DFT results

formula & symmetry & functional & DOS at E_F [per eV per atom] \\
\hline
ZrFe4Rh & F-43m & DFT-r2SCAN & 0.74 \\
Ti₂Pd₈Sb & C2/m, no. 12 & DFT-r2SCAN & 0.55 \\
ZrTiAs & I4/mmm & DFT-r2SCAN & 0.46 \\
MnFePtAl & F-43m, no. 216 & DFT-r2SCAN & 0.38 \\
La₆Si₂Bi & Immm, no. 71 & DFT-r2SCAN & 0.71 \\
ZrVB₂ & Amm2, no. 38 & DFT-r2SCAN & 0.34 \\
Cu₁₃Au₂ & P-1, no. 2 & DFT-r2SCAN & 0.28 \\
Sc₆RuBi₂ & P-62m, no. 189 & DFT-r2SCAN & 0.70 \\